Relaxed structures from a DFT study of MoO2I2 adsorbed on Mo(110) precovered with 7.1 CH3 per nm²

They can include metastable forms and reference structures, such as a clean host or a free molecule. Learned potentials proposed many of the starting structures, and made any amorphous part.

A slab (C8H24I2Mo65O2), relaxed in rev-vdW-DF2 with the first 32 atoms held:
101
Lattice="10.9074 0 0 -3.6358 10.2836 0 0 0 27.5" pbc="T T F"
Mo 0 0 6
Mo 2.727 0 6
Mo 5.454 0 6
Mo 8.181 0 6
Mo -0.909 2.571 6
Mo 1.818 2.571 6
Mo 4.545 2.571 6
Mo 7.272 2.571 6
Mo -1.818 5.142 6
Mo 0.909 5.142 6
Mo 3.636 5.142 6
Mo 6.363 5.142 6
Mo -2.727 7.713 6
Mo 0 7.713 6
Mo 2.727 7.713 6
Mo 5.454 7.713 6
Mo 0.909 1.285 8.226
Mo 3.636 1.285 8.226
Mo 6.363 1.285 8.226
Mo 9.089 1.285 8.226
Mo 0 3.856 8.226
Mo 2.727 3.856 8.226
Mo 5.454 3.856 8.226
Mo 8.181 3.856 8.226
Mo -0.909 6.427 8.226
Mo 1.818 6.427 8.226
Mo 4.545 6.427 8.226
Mo 7.272 6.427 8.226
Mo -1.818 8.998 8.226
Mo 0.909 8.998 8.226
Mo 3.636 8.998 8.226
Mo 6.363 8.998 8.226
Mo 1.819 2.575 10.405
Mo 4.573 2.569 10.447
Mo 9.989 2.561 10.449
Mo 3.625 5.123 10.419
Mo 0.885 5.15 10.448
Mo 5.453 7.677 10.433
Mo 2.749 0.011 10.467
Mo 10.897 0.009 10.452
Mo 7.29 2.545 10.503
Mo 6.377 5.161 10.491
Mo 9.078 5.157 10.504
Mo -2.69 7.691 10.5
Mo -0.017 7.734 10.455
Mo 2.719 7.715 10.466
Mo 1.831 10.277 10.465
Mo 4.512 10.274 10.465
Mo 2.754 3.883 12.542
Mo 1.842 6.468 12.534
Mo 6.359 8.983 12.472
Mo 3.604 1.274 12.608
Mo 0.916 1.36 12.614
Mo 5.438 3.785 12.594
Mo 0.023 3.899 12.599
Mo 8.21 3.918 12.635
Mo 6.304 1.364 12.736
Mo 4.566 6.387 12.701
Mo -1.767 8.988 12.675
Mo 0.909 9.01 12.725
Mo 3.609 9.024 12.674
Mo -0.788 6.372 12.773
Mo 9.111 1.34 12.887
Mo 7.115 6.327 12.934
O 7.669 8.308 13.92
O 5.154 9.728 13.963
C 2.926 5.454 14.279
C -0.585 8.159 14.478
C 2.48 9.712 14.524
C 5.693 2.578 14.617
H 2.563 4.419 14.573
C -0.117 5.025 14.64
H 2.119 6.153 14.638
Mo 7.107 10.249 14.561
H 5.233 3.607 14.701
H 0.411 4.02 14.666
H 8.338 4.089 14.743
C 7.722 5.023 14.7
C 5.559 6.744 14.752
H -0.948 7.132 14.757
H 6.547 0.398 14.852
H 4.766 7.509 14.876
H 0.413 8.2 14.948
H 1.43 9.77 14.875
H 3.733 5.638 14.988
C 9.335 1.814 15.098
H -1.237 8.799 15.099
I 2.241 1.425 15.177
H 4.966 1.958 15.157
H 6.618 2.632 15.209
H 0.588 5.651 15.197
H 6.441 7.256 15.156
H 2.996 8.964 15.155
H 6.822 4.774 15.263
H -0.979 4.895 15.298
H 8.291 5.752 15.296
H 9.604 2.843 15.351
H 5.364 5.911 15.439
H 8.368 1.556 15.559
H 10.038 1.274 15.838
I 7.218 9.272 17.195

A slab (C8H24I2Mo65O2), relaxed in rev-vdW-DF2 with the first 32 atoms held:
101
Lattice="10.9074 0 0 -3.6358 10.2836 0 0 0 27.5" pbc="T T F"
Mo 0 0 6
Mo 2.727 0 6
Mo 5.454 0 6
Mo 8.181 0 6
Mo -0.909 2.571 6
Mo 1.818 2.571 6
Mo 4.545 2.571 6
Mo 7.272 2.571 6
Mo -1.818 5.142 6
Mo 0.909 5.142 6
Mo 3.636 5.142 6
Mo 6.363 5.142 6
Mo -2.727 7.713 6
Mo 0 7.713 6
Mo 2.727 7.713 6
Mo 5.454 7.713 6
Mo 0.909 1.285 8.226
Mo 3.636 1.285 8.226
Mo 6.363 1.285 8.226
Mo 9.089 1.285 8.226
Mo 0 3.856 8.226
Mo 2.727 3.856 8.226
Mo 5.454 3.856 8.226
Mo 8.181 3.856 8.226
Mo -0.909 6.427 8.226
Mo 1.818 6.427 8.226
Mo 4.545 6.427 8.226
Mo 7.272 6.427 8.226
Mo -1.818 8.998 8.226
Mo 0.909 8.998 8.226
Mo 3.636 8.998 8.226
Mo 6.363 8.998 8.226
Mo 1.819 2.575 10.405
Mo 4.573 2.569 10.447
Mo 9.989 2.56 10.449
Mo 0.885 5.15 10.448
Mo 3.625 5.123 10.419
Mo 5.454 7.677 10.433
Mo 2.749 0.011 10.468
Mo 10.897 0.008 10.452
Mo 7.29 2.544 10.503
Mo 6.378 5.16 10.491
Mo 9.079 5.157 10.503
Mo -2.689 7.691 10.5
Mo -0.016 7.733 10.455
Mo 2.719 7.715 10.466
Mo 1.831 10.277 10.465
Mo 4.512 10.273 10.465
Mo 2.755 3.882 12.542
Mo 1.844 6.468 12.534
Mo 6.359 8.983 12.473
Mo 3.604 1.274 12.608
Mo 0.917 1.361 12.614
Mo 5.438 3.785 12.594
Mo 0.024 3.899 12.598
Mo 8.211 3.917 12.634
Mo 6.305 1.364 12.733
Mo 4.568 6.387 12.702
Mo -1.768 8.987 12.674
Mo 0.909 9.01 12.725
Mo 3.608 9.025 12.675
Mo -0.789 6.372 12.772
Mo 9.113 1.338 12.887
Mo 7.117 6.326 12.933
O 7.67 8.307 13.92
O 5.154 9.726 13.964
C 2.927 5.455 14.279
C -0.584 8.157 14.477
C 2.48 9.707 14.528
C 5.692 2.576 14.616
H 2.566 4.419 14.572
C -0.115 5.024 14.639
H 2.121 6.153 14.641
Mo 7.107 10.248 14.562
H 5.229 3.604 14.7
H 0.419 4.022 14.665
H 8.341 4.085 14.741
C 7.725 5.018 14.698
C 5.563 6.74 14.752
H -0.949 7.132 14.758
H 6.549 0.393 14.857
H 4.774 7.508 14.881
H 0.414 8.198 14.948
H 1.43 9.769 14.877
H 3.736 5.639 14.986
C 9.336 1.812 15.099
H -1.236 8.799 15.097
I 2.24 1.424 15.178
H 4.966 1.954 15.155
H 6.617 2.631 15.208
H 0.586 5.655 15.196
H 6.448 7.248 15.155
H 2.992 8.956 15.159
H 6.825 4.769 15.262
H -0.976 4.888 15.298
H 8.294 5.747 15.295
H 9.611 2.839 15.353
H 5.367 5.906 15.438
H 8.366 1.56 15.556
H 10.03 1.266 15.842
I 7.217 9.269 17.195

A slab (C8H24I2Mo65O2), relaxed in rev-vdW-DF2 with the first 32 atoms held:
101
Lattice="10.9074 0 0 -3.6358 10.2836 0 0 0 27.5" pbc="T T F"
Mo 0 0 6
Mo 2.727 0 6
Mo 5.454 0 6
Mo 8.181 0 6
Mo -0.909 2.571 6
Mo 1.818 2.571 6
Mo 4.545 2.571 6
Mo 7.272 2.571 6
Mo -1.818 5.142 6
Mo 0.909 5.142 6
Mo 3.636 5.142 6
Mo 6.363 5.142 6
Mo -2.727 7.713 6
Mo 0 7.713 6
Mo 2.727 7.713 6
Mo 5.454 7.713 6
Mo 0.909 1.285 8.226
Mo 3.636 1.285 8.226
Mo 6.363 1.285 8.226
Mo 9.089 1.285 8.226
Mo 0 3.856 8.226
Mo 2.727 3.856 8.226
Mo 5.454 3.856 8.226
Mo 8.181 3.856 8.226
Mo -0.909 6.427 8.226
Mo 1.818 6.427 8.226
Mo 4.545 6.427 8.226
Mo 7.272 6.427 8.226
Mo -1.818 8.998 8.226
Mo 0.909 8.998 8.226
Mo 3.636 8.998 8.226
Mo 6.363 8.998 8.226
Mo 10.892 0.016 10.446
Mo 1.821 2.567 10.39
Mo 4.585 2.562 10.446
Mo 9.99 2.576 10.442
Mo 3.645 5.115 10.421
Mo 0.89 5.151 10.448
Mo 5.436 7.683 10.43
Mo 2.754 0.003 10.476
Mo 7.29 2.555 10.503
Mo 6.378 5.154 10.459
Mo 9.079 5.153 10.503
Mo -2.688 7.718 10.485
Mo -0.015 7.728 10.47
Mo 2.71 7.718 10.495
Mo 1.843 10.268 10.489
Mo 4.491 10.282 10.466
Mo 2.762 3.833 12.508
Mo 6.32 9.029 12.461
Mo 3.617 1.271 12.606
Mo 0.93 1.355 12.613
Mo 5.473 3.824 12.584
Mo 0.026 3.901 12.585
Mo 1.829 6.417 12.563
Mo 8.21 3.964 12.675
Mo 4.56 6.422 12.678
Mo 7.262 6.434 12.724
Mo -1.828 8.991 12.707
Mo 6.287 1.361 12.769
Mo 9.118 1.444 12.805
Mo -0.759 6.388 12.795
Mo 0.913 8.982 12.759
Mo 3.588 8.854 12.853
O 7.52 8.275 13.948
O 5.135 9.977 13.861
C 2.974 5.224 14.27
C -0.624 8.162 14.481
C 2.403 9.825 14.539
Mo 10.705 0.013 14.554
C 5.761 2.681 14.627
H 2.538 4.22 14.562
C -0.135 5.038 14.644
H 6.474 0.56 14.73
H 5.369 3.743 14.679
H 0.358 4.016 14.664
C 7.62 5.339 14.673
H 2.25 5.979 14.677
C 4.423 7.576 14.699
H 5.173 6.741 14.759
H -0.892 7.121 14.794
H 1.339 9.948 14.835
H 7.99 4.308 14.888
H 3.852 5.316 14.918
C 9.336 1.937 15.029
H 0.363 8.311 14.959
H 6.625 5.364 15.143
H -1.336 8.766 15.076
I 2.283 1.384 15.189
H 4.993 2.125 15.183
H 6.675 2.713 15.237
H 0.586 5.636 15.216
H 4.99 8.39 15.158
H 9.497 2.989 15.286
H -1.018 4.93 15.283
H 8.267 6.013 15.252
H 2.871 9.242 15.346
H 3.6 7.309 15.373
H 8.431 1.574 15.539
H 10.172 1.511 15.707
I 7.088 9.362 17.185

A slab (C8H24I2Mo65O2), relaxed in rev-vdW-DF2 with the first 32 atoms held:
101
Lattice="10.9074 0 0 -3.6358 10.2836 0 0 0 27.5" pbc="T T F"
Mo 0 0 6
Mo 2.727 0 6
Mo 5.454 0 6
Mo 8.181 0 6
Mo -0.909 2.571 6
Mo 1.818 2.571 6
Mo 4.545 2.571 6
Mo 7.272 2.571 6
Mo -1.818 5.142 6
Mo 0.909 5.142 6
Mo 3.636 5.142 6
Mo 6.363 5.142 6
Mo -2.727 7.713 6
Mo 0 7.713 6
Mo 2.727 7.713 6
Mo 5.454 7.713 6
Mo 0.909 1.285 8.226
Mo 3.636 1.285 8.226
Mo 6.363 1.285 8.226
Mo 9.089 1.285 8.226
Mo 0 3.856 8.226
Mo 2.727 3.856 8.226
Mo 5.454 3.856 8.226
Mo 8.181 3.856 8.226
Mo -0.909 6.427 8.226
Mo 1.818 6.427 8.226
Mo 4.545 6.427 8.226
Mo 7.272 6.427 8.226
Mo -1.818 8.998 8.226
Mo 0.909 8.998 8.226
Mo 3.636 8.998 8.226
Mo 6.363 8.998 8.226
Mo 5.412 0.003 10.444
Mo -0.898 2.58 10.439
Mo 7.283 2.562 10.42
Mo -1.813 5.144 10.418
Mo 0.925 5.131 10.411
Mo -0.031 7.742 10.441
Mo -0.901 10.274 10.443
Mo 4.57 10.271 10.432
Mo 1.854 2.553 10.493
Mo 4.551 2.58 10.469
Mo 3.636 5.136 10.476
Mo 6.357 5.151 10.524
Mo 2.742 7.7 10.459
Mo 5.456 7.713 10.497
Mo 8.143 7.714 10.505
Mo -3.61 10.254 10.496
Mo 9.114 1.231 12.542
Mo 6.407 1.275 12.563
Mo 0.962 1.366 12.625
Mo -0.003 3.789 12.573
Mo 5.525 3.8 12.605
Mo -0.894 6.335 12.552
Mo 1.716 6.422 12.553
Mo 7.333 6.363 12.628
Mo 0.953 8.913 12.638
Mo 3.588 9.053 12.56
Mo 8.222 3.799 12.665
Mo 2.857 3.853 12.733
Mo 3.622 1.313 12.791
Mo -1.823 9.06 12.768
Mo 6.431 9.068 12.906
Mo 4.605 6.383 12.959
O 2.895 5.55 13.97
O 4.732 8.184 13.993
C 6.723 2.801 14.331
C 8.734 5.541 14.333
C -0.242 9.756 14.334
C 9.543 0.362 14.605
H 8.854 1.257 14.633
H 6.572 1.715 14.636
C 0.492 2.906 14.557
H -1.171 6.003 14.619
Mo 2.82 7.549 14.615
H 0.68 9.079 14.587
H 3.813 0.466 14.659
C 3.505 2.563 14.742
C -3.02 8.646 14.741
H 0.897 1.893 14.802
H 7.717 3.023 14.783
H 8.854 4.522 14.769
H 3.364 3.649 14.933
H 6.006 3.348 14.967
C 5.451 5.771 15.003
H 8.028 6.052 15.011
H -2.212 7.928 14.951
H -0.492 2.94 15.057
H 1.158 3.612 15.075
H 6.967 8.115 15.055
H 10.413 0.658 15.195
H 4.475 2.338 15.203
H 6.386 5.229 15.165
H -0.867 9.504 15.201
H 5.334 9.909 15.178
H 2.736 2.084 15.362
H -2.904 9.494 15.427
H 4.66 5.174 15.487
H 5.535 6.712 15.573
I 0.913 6.513 16.343
I 2.85 9.696 16.382

A slab (C8H24I2Mo65O2), relaxed in rev-vdW-DF2 with the first 32 atoms held:
101
Lattice="10.9074 0 0 -3.6358 10.2836 0 0 0 27.5" pbc="T T F"
Mo 0 0 6
Mo 2.727 0 6
Mo 5.454 0 6
Mo 8.181 0 6
Mo -0.909 2.571 6
Mo 1.818 2.571 6
Mo 4.545 2.571 6
Mo 7.272 2.571 6
Mo -1.818 5.142 6
Mo 0.909 5.142 6
Mo 3.636 5.142 6
Mo 6.363 5.142 6
Mo -2.727 7.713 6
Mo 0 7.713 6
Mo 2.727 7.713 6
Mo 5.454 7.713 6
Mo 0.909 1.285 8.226
Mo 3.636 1.285 8.226
Mo 6.363 1.285 8.226
Mo 9.089 1.285 8.226
Mo 0 3.856 8.226
Mo 2.727 3.856 8.226
Mo 5.454 3.856 8.226
Mo 8.181 3.856 8.226
Mo -0.909 6.427 8.226
Mo 1.818 6.427 8.226
Mo 4.545 6.427 8.226
Mo 7.272 6.427 8.226
Mo -1.818 8.998 8.226
Mo 0.909 8.998 8.226
Mo 3.636 8.998 8.226
Mo 6.363 8.998 8.226
Mo 5.412 0.003 10.444
Mo -0.898 2.579 10.439
Mo 7.283 2.562 10.42
Mo -1.813 5.144 10.418
Mo 0.925 5.13 10.411
Mo -0.031 7.741 10.441
Mo -0.901 10.274 10.444
Mo 4.57 10.271 10.432
Mo 1.855 2.553 10.494
Mo 4.551 2.579 10.469
Mo 3.637 5.136 10.476
Mo 6.357 5.151 10.523
Mo 2.743 7.7 10.459
Mo 5.456 7.713 10.497
Mo 8.144 7.714 10.505
Mo -3.611 10.254 10.495
Mo 9.115 1.23 12.543
Mo 6.408 1.274 12.562
Mo 0.963 1.367 12.625
Mo -0.003 3.788 12.574
Mo 5.526 3.8 12.605
Mo -0.894 6.334 12.553
Mo 1.716 6.421 12.553
Mo 7.333 6.364 12.627
Mo 0.954 8.912 12.638
Mo 3.59 9.052 12.56
Mo 8.223 3.798 12.665
Mo 2.858 3.853 12.732
Mo 3.623 1.314 12.792
Mo -1.821 9.059 12.767
Mo 6.434 9.066 12.904
Mo 4.605 6.382 12.962
O 2.895 5.549 13.97
O 4.734 8.184 13.993
C 6.724 2.8 14.33
C 8.732 5.541 14.331
C -0.237 9.759 14.335
C 9.544 0.363 14.605
H 8.847 1.251 14.636
H 6.572 1.714 14.636
C 0.492 2.906 14.558
H -1.174 6.005 14.619
Mo 2.822 7.548 14.615
H 0.678 9.074 14.588
H 3.83 0.465 14.658
C 3.503 2.563 14.741
C -3.019 8.645 14.74
H 0.898 1.893 14.803
H 7.718 3.021 14.784
H 8.852 4.523 14.77
H 3.354 3.648 14.932
H -2.206 7.932 14.95
H 6.006 3.348 14.965
C 5.447 5.769 15.006
H 8.024 6.052 15.007
H -0.492 2.939 15.057
H 1.157 3.613 15.077
H 6.972 8.111 15.057
H 10.413 0.664 15.194
H 4.473 2.345 15.203
H 6.382 5.228 15.168
H -0.865 9.515 15.202
H 5.342 9.904 15.179
H 2.737 2.08 15.361
H -2.904 9.496 15.424
H 4.656 5.172 15.49
H 5.531 6.71 15.578
I 0.913 6.513 16.34
I 2.854 9.693 16.384

A slab (C8H24I2Mo65O2, net moment 0.5 μB), relaxed in rev-vdW-DF2 with the first 32 atoms held:
101
Lattice="10.9074 0 0 -3.6358 10.2836 0 0 0 27.5" pbc="T T F"
Mo 0 0 6
Mo 2.727 0 6
Mo 5.454 0 6
Mo 8.181 0 6
Mo -0.909 2.571 6
Mo 1.818 2.571 6
Mo 4.545 2.571 6
Mo 7.272 2.571 6
Mo -1.818 5.142 6
Mo 0.909 5.142 6
Mo 3.636 5.142 6
Mo 6.363 5.142 6
Mo -2.727 7.713 6
Mo 0 7.713 6
Mo 2.727 7.713 6
Mo 5.454 7.713 6
Mo 0.909 1.285 8.226
Mo 3.636 1.285 8.226
Mo 6.363 1.285 8.226
Mo 9.089 1.285 8.226
Mo 0 3.856 8.226
Mo 2.727 3.856 8.226
Mo 5.454 3.856 8.226
Mo 8.181 3.856 8.226
Mo -0.909 6.427 8.226
Mo 1.818 6.427 8.226
Mo 4.545 6.427 8.226
Mo 7.272 6.427 8.226
Mo -1.818 8.998 8.226
Mo 0.909 8.998 8.226
Mo 3.636 8.998 8.226
Mo 6.363 8.998 8.226
Mo 2.715 0.017 10.44
Mo 8.189 0.001 10.444
Mo -0.904 2.576 10.449
Mo 7.261 10.274 10.446
Mo 5.438 0.015 10.482
Mo 1.833 2.54 10.457
Mo 4.553 2.577 10.475
Mo 7.256 2.566 10.458
Mo 0.897 5.149 10.482
Mo 3.621 5.146 10.493
Mo 6.37 5.148 10.453
Mo 9.091 5.13 10.459
Mo -2.692 7.711 10.452
Mo 0.014 7.703 10.49
Mo 2.71 7.732 10.456
Mo 5.443 7.715 10.462
Mo 9.061 1.244 12.613
Mo 0.93 1.3 12.611
Mo 6.373 1.327 12.579
Mo -0.007 3.826 12.58
Mo 2.708 3.936 12.623
Mo 8.227 3.857 12.624
Mo 4.558 6.438 12.602
Mo 7.194 6.397 12.599
Mo -1.865 8.928 12.607
Mo 6.358 8.983 12.585
Mo 0.898 9.06 12.561
Mo 5.497 3.847 12.702
Mo 3.623 8.984 12.688
Mo 3.562 1.308 12.781
Mo -0.957 6.442 12.752
Mo 1.845 6.406 12.794
C 5.298 2.048 14.395
C -1.193 4.484 14.378
C 5.763 5.796 14.426
C 1.956 8.332 14.411
C 5.354 9.904 14.38
C 2.15 1.32 14.641
C -1.502 7.71 14.638
H 9.129 0.71 14.681
H 1.015 1.23 14.702
H 2.777 4.084 14.733
H 8.724 4.083 14.749
C 2.341 5.126 14.67
H 6.76 6.233 14.727
H -1.875 8.778 14.714
H 6.155 1.438 14.796
H 4.395 1.521 14.795
H 1.138 9.015 14.774
H -0.44 3.802 14.85
H -1.081 5.454 14.901
H 5.028 6.452 14.947
H 1.718 7.344 14.865
H 6.212 9.392 14.887
H 5.343 2.983 14.985
H 5.75 4.825 14.959
H 2.857 8.677 14.957
H 4.455 9.611 14.953
H 2.493 0.443 15.216
H 2.341 2.218 15.249
H -2.277 7.164 15.2
H -0.58 7.71 15.243
H 1.407 5.065 15.253
H 3.074 5.704 15.254
O 7.282 3.503 16.541
O 7.105 0.676 16.802
I -0.524 1.97 17.513
Mo 7.741 2.126 17.456
I 6.996 2.408 19.961

A slab (C8H24I2Mo65O2), relaxed in rev-vdW-DF2 with the first 32 atoms held:
101
Lattice="10.9074 0 0 -3.6358 10.2836 0 0 0 27.5" pbc="T T F"
Mo 0 0 6
Mo 2.727 0 6
Mo 5.454 0 6
Mo 8.181 0 6
Mo -0.909 2.571 6
Mo 1.818 2.571 6
Mo 4.545 2.571 6
Mo 7.272 2.571 6
Mo -1.818 5.142 6
Mo 0.909 5.142 6
Mo 3.636 5.142 6
Mo 6.363 5.142 6
Mo -2.727 7.713 6
Mo 0 7.713 6
Mo 2.727 7.713 6
Mo 5.454 7.713 6
Mo 0.909 1.285 8.226
Mo 3.636 1.285 8.226
Mo 6.363 1.285 8.226
Mo 9.089 1.285 8.226
Mo 0 3.856 8.226
Mo 2.727 3.856 8.226
Mo 5.454 3.856 8.226
Mo 8.181 3.856 8.226
Mo -0.909 6.427 8.226
Mo 1.818 6.427 8.226
Mo 4.545 6.427 8.226
Mo 7.272 6.427 8.226
Mo -1.818 8.998 8.226
Mo 0.909 8.998 8.226
Mo 3.636 8.998 8.226
Mo 6.363 8.998 8.226
Mo 1.818 2.571 10.407
Mo 4.57 2.569 10.448
Mo 9.99 2.561 10.449
Mo 0.887 5.148 10.448
Mo 3.624 5.124 10.422
Mo 5.454 7.678 10.442
Mo 2.751 0.01 10.468
Mo 8.15 0.001 10.474
Mo 10.899 0.005 10.451
Mo 7.284 2.549 10.493
Mo 6.374 5.162 10.488
Mo 9.079 5.159 10.504
Mo -2.687 7.689 10.5
Mo -0.016 7.733 10.455
Mo 2.723 7.717 10.467
Mo 1.829 10.277 10.465
Mo 2.749 3.878 12.546
Mo 1.841 6.465 12.535
Mo 6.376 8.985 12.485
Mo 0.913 1.347 12.624
Mo 3.601 1.271 12.615
Mo 5.439 3.784 12.597
Mo 0.024 3.899 12.601
Mo 8.209 3.927 12.617
Mo 6.294 1.357 12.721
Mo 4.568 6.389 12.704
Mo -1.765 8.98 12.672
Mo 0.91 9.009 12.724
Mo 3.599 9.022 12.681
Mo 9.095 1.328 12.831
Mo -0.785 6.362 12.776
Mo 7.114 6.337 12.933
O 7.681 8.261 13.895
O 5.149 9.755 13.942
C 2.92 5.455 14.283
C -0.581 8.156 14.477
C 2.483 9.698 14.54
Mo 10.702 0.022 14.575
H 8.728 2.203 14.621
C 5.699 2.562 14.614
H 2.553 4.424 14.579
C -0.127 5.003 14.646
H 2.116 6.159 14.642
H 5.244 3.593 14.708
H 0.374 3.981 14.664
H 8.374 4.105 14.744
C 7.728 5.019 14.693
C 5.56 6.745 14.756
H -0.938 7.131 14.766
H 6.566 0.374 14.875
H 4.761 7.502 14.881
H 1.433 9.772 14.884
H 3.732 5.636 14.986
H 0.414 8.21 14.952
H -1.243 8.8 15.085
I 2.232 1.454 15.181
H 4.969 1.941 15.15
H 6.624 2.603 15.21
H 0.598 5.607 15.202
H 6.437 7.265 15.162
H 2.982 8.933 15.166
C 9.474 1.647 15.313
H 6.832 4.753 15.255
H -0.986 4.881 15.308
H 8.28 5.763 15.288
H 5.37 5.908 15.44
H 10.018 2.47 15.799
H 8.79 1.168 16.033
I 7.233 9.3 17.184

A slab (C8H24Mo64), relaxed in rev-vdW-DF2 with the first 32 atoms held:
96
Lattice="10.9074 0 0 -3.6358 10.2836 0 0 0 27.5" pbc="T T F"
Mo 0 0 6
Mo 2.727 0 6
Mo 5.454 0 6
Mo 8.181 0 6
Mo -0.909 2.571 6
Mo 1.818 2.571 6
Mo 4.545 2.571 6
Mo 7.272 2.571 6
Mo -1.818 5.142 6
Mo 0.909 5.142 6
Mo 3.636 5.142 6
Mo 6.363 5.142 6
Mo -2.727 7.713 6
Mo 0 7.713 6
Mo 2.727 7.713 6
Mo 5.454 7.713 6
Mo 0.909 1.285 8.226
Mo 3.636 1.285 8.226
Mo 6.363 1.285 8.226
Mo 9.089 1.285 8.226
Mo 0 3.856 8.226
Mo 2.727 3.856 8.226
Mo 5.454 3.856 8.226
Mo 8.181 3.856 8.226
Mo -0.909 6.427 8.226
Mo 1.818 6.427 8.226
Mo 4.545 6.427 8.226
Mo 7.272 6.427 8.226
Mo -1.818 8.998 8.226
Mo 0.909 8.998 8.226
Mo 3.636 8.998 8.226
Mo 6.363 8.998 8.226
Mo -0.003 0.02 10.445
Mo 1.819 2.563 10.44
Mo 9.997 2.551 10.449
Mo 6.371 5.142 10.449
Mo 2.724 7.704 10.434
Mo 2.711 0.007 10.453
Mo 5.466 0.014 10.478
Mo 4.542 2.562 10.459
Mo 7.257 2.567 10.487
Mo 0.892 5.144 10.471
Mo 3.656 5.136 10.456
Mo 9.078 5.155 10.482
Mo -2.714 7.71 10.479
Mo -0.007 7.727 10.455
Mo 5.482 7.713 10.46
Mo 4.528 10.278 10.469
Mo 3.614 1.37 12.601
Mo 8.201 3.79 12.563
Mo 0.032 3.924 12.611
Mo 2.733 3.939 12.6
Mo 4.489 6.396 12.588
Mo 1.849 6.456 12.599
Mo 0.886 8.917 12.59
Mo 6.367 8.927 12.597
Mo -1.815 9.031 12.591
Mo 3.622 9.029 12.633
Mo 6.361 1.207 12.745
Mo 0.908 1.268 12.652
Mo 9.16 1.313 12.664
Mo 5.528 3.79 12.709
Mo -0.887 6.393 12.738
Mo 7.221 6.441 12.762
C 4.939 2.122 14.42
C 7.138 4.593 14.401
C 3.017 5.649 14.389
C -0.64 8.406 14.417
C 10.39 1.251 14.613
C -0.358 5.135 14.642
C 6.674 7.711 14.643
C 3.379 10.167 14.646
H 3.938 1.634 14.672
H 4.739 3.194 14.693
H 7.935 3.868 14.736
H 0.043 4.08 14.732
H 4.04 5.977 14.724
H 0.372 8.796 14.733
H 6.277 8.766 14.708
H 3.916 9.174 14.742
H 0.599 1.384 14.773
H 2.91 4.585 14.751
H 7.481 5.584 14.784
H -1.37 9.12 14.877
H 6.257 4.354 15.022
H 2.32 6.239 15.019
H -0.758 7.449 14.954
H 9.957 2.118 15.143
H 10.153 0.344 15.192
H 7.701 0.577 15.159
H 5.613 1.757 15.21
H -1.29 5.117 15.229
H 0.388 5.709 15.211
H 5.911 7.148 15.205
H 7.601 7.739 15.242
H 2.467 10.054 15.253
